When the (100) surface of Hf5N4 (I4/m) (14.2 Å film) is calculated with r²SCAN, the E$_{surf}$ is 2.3 J m⁻². When neutral $\mathrm{Va_{Ca}}$ in tetragonal CaLa$_2$Zn (P4/mmm) (simulation box of 32 atoms) is calculated with GGA-PBEsol, the average DOS within approximately ±0.4 eV of the Fermi level is 1.229 states/eV per atom. When $\mathrm{Si_{B}}$ in cubic CsB$_3$H$_3$ (Fm-3m) (1 of 24 replaced) is calculated with HSE (remark: doubtful: the cell's symmetry or starting geometry may have kept it from a lower structure), the computed ε(lowest unoccupied) − ε(highest occupied) is 0.347 eV. We ran GGA-PBEsol on Pd7Cu2 (P-31m) and found that its B$_0$ is 196 GPa. When a (11-20)-oriented film of YCuP (about 8 Å thick, orientation given in the ordered crystal's axes, with gold in place of the outermost copper) is calculated with r²SCAN, the average DOS within approximately ±0.2 eV of the Fermi level is 0.314 states/eV per atom. When monoclinic In$_2$Ga$_2$N$_3$As (Cm) is calculated with HSE, the average DOS within approximately ±0.4 eV of the Fermi level is 0.083 states/eV per atom. When Au substituting for Pd (site 3 of 3) in Ti4Pd5Zn (P4/mmm) (1 in 20) is calculated with r²SCAN, the substitution energy is 0.5 eV. When the (110) surface of MgAuSb (F-43m) (11.4 Å film) is calculated with v2-sregTM, the electron work function is 4.2 eV. When $\mathrm{Pt_{Au}}$ (14-fold site) in tetragonal CaAu$_6$Si$_2$ (P4/mmm) (1 of 24 replaced) is calculated with r²SCAN, the cell parameter a is 4.450 Å, the c-axis lattice parameter is 8.299 Å, the ⟨d$_{NN}$⟩ (dopant site, 14-fold coordination) is 2.970 Å and the relative change in volume per atom is -0.322 %. We ran GGA-PBEsol on the (001) surface of scheelite DyVO$_4$ (thickness t = 8.3 Å) and found that its magnetization M is 0.8 μB per atom. When $\mathrm{Sr_{K}}$ (3-fold site) in orthorhombic K$_7$NbAs$_4$ (Pmn2$_1$) (1 of 14 replaced) is calculated with GGA-PBEsol, the substitution energy is -0.1 eV. We ran SCC-DFTB (tight binding) on hcp Ag (P6$_3$/mmc) and found that its average DOS within approximately ±0.2 eV of the Fermi level is 0.351 states/eV per atom and its average v$_F$ is 11.25 10⁵ m/s.